{"compound": "Mg replacing In, plus added H, near the interface of an amorphous HfO2 layer on amorphous In2O3", "system": "3.0 Å into the amorphous In2O3 from interface 1", "method": "DFT-r2SCAN", "remark": "one site in one model; not checked against measurements", "binding energy (positive if bound) relative to interstitial H 4.9 Å into the amorphous In2O3 (Fermi level at the CBM of amorphous In2O3) [eV]": 0.42}